| Formula | Space group | Method | Result | experimental value |
|---|---|---|---|---|
| RbKTe2 | P-62m | DFT-HSE06 | computed VBM–CBM gap 1.17 eV | - |
| Ge2LaO8Pa | I-4m2 | DFT-r2SCAN | CBM effective mass 32.00 m₀ | - |
| Al4La3Ni4 | I-43m | DFT-r2SCAN | real part of the dielectric constant at a wavelength of 633 nm 0.03; imaginary part of the dielectric function at 633 nm 21 | - |
| orthorhombic perovskite O3OsSr | - | DFT-r2SCAN | N(E_F) with SOC 0.30 per eV per atom | - |
| tin monosulfide (SnS) | Fddd | r²SCAN+rVV10 | CBM effective mass 0.35 m₀ | SnS (Pnma): electron mass 0.45 m_e (density-of-states, approximate) |
| TlPbSeI | R3m | r²SCAN+rVV10 | CBM effective mass 0.43 m₀ | - |
| Cu2LaY3 | P4/mmm | DFT-r2SCAN | volume 25.6 Å³ per atom | - |
| Pd4Pt3V | Immm | DFT-r2SCAN | computed VBM–CBM gap 0.00 eV | - |